formula, space group, theory, result
Al2 Se2 Te2 Zn1, P1, r2SCAN+rVV10, mh* at 19° from [1−11] 0.31 m_e; mh at 5° to [100] 1.5 m_e; hole effective mass at 17° from the normal to the ac plane 4.8 m_e
RbLiTeI6, P312, r2SCAN+rVV10, mh* (ab plane) 6.0 m_e; hole eff. mass (c direction) 25 m_e
potassium pentavanadate (K3V5O14), P31m, r²SCAN, mh* (ab plane) 2.9 m_e
B2 Ba1 O6 Pb2, P-3, r2SCAN+rVV10, mh* (ab plane) 5.2 m_e; hole eff. mass (c direction) 3.9 m_e
Nb1 S1 Se1, P6_3mc, r2SCAN+rVV10, mh* (ab plane) 2.8 m_e; hole eff. mass (c direction) 5.4 m_e
CsNaCeSe3, P21/m, r2SCAN+rVV10, effective hole mass parallel to b 2.4 m_e; mh* at 3° from [101] 5.7 m_e; mh* at 10° from [10−1] 18 m_e
B2 Ca1 O6 Ti1, R-3, r²SCAN, mh* (ab plane) 1.6 m_e; hole eff. mass (c direction) 5.7 m_e
Ga1 Mo1 O8 Sr4, Cmmm, r2SCAN+U, hole mass along the a-axis 13 m_e